DFT results

Task: estimate the r2SCAN+rVV10//rev-vdW-DF2 result for H abstraction from (CH3)3CNH2* to give CH3C(CH2)(CH3)NH2* and H* on Mo(110) bearing 1.7 PhEt per nm² (1.75 nm² cell, PhEt: ethylbenzene) (remark: the same calculation in rev-vdW-DF2 missed its lab check on clean surfaces' barriers; the layer rearranges into a higher form than its reference, and a lower one may exist; the search may have missed a lower arrangement of the layer; any barrier to entering the layer is left out).
Answer: transition-state level on the energy profile, with the gas-phase reactant as zero -0.34 eV

Q: What does r2SCAN+rVV10//rev-vdW-DF2 give for CH3CH(CH3)OH* → CH3CH(CH2)OH* + H* on Ru(0001) precovered with 11.8 F/nm² (A = 1.02 nm²) (remark: the same calculation in rev-vdW-DF2 missed its lab check on clean surfaces' barriers; the barrier may be too high, as the path starts above the reactants' lowest state; any barrier to entering the layer is left out)?
A: The transition-state level on the energy profile, with the gas-phase reactant as zero is -0.29 eV.

Task: estimate the rev-vdW-DF2 result for the reaction IrCl(CO)3* → Ir(CO)3* + Cl* on Ir(111) precovered with 5.8 NH per nm² (1.03 nm² cell) (remark: this method missed its lab check on clean surfaces' barriers; the saddle has no imaginary mode on a rigid slab).
Answer: transition-state level on the energy profile, with the gas-phase reactant as zero -2.44 eV and transition-state energy relative to that on the clean surface, both referenced to the gas phase 0.75 eV

Q: What does optB88-vdW//rev-vdW-DF2 give for RhF6* → RhF5* + F* on Rh(111) precovered with 11.9 Al/nm² (A = 1.01 nm²) (remark: the same calculation in rev-vdW-DF2 missed its lab check on clean surfaces' barriers; the search may have missed a lower arrangement of the layer; further bonds break past the saddle)?
A: The transition-state level on the energy profile, with the gas-phase reactant as zero is -8.98 eV and the transition-state energy relative to that on the clean surface, both referenced to the gas phase is -4.97 eV.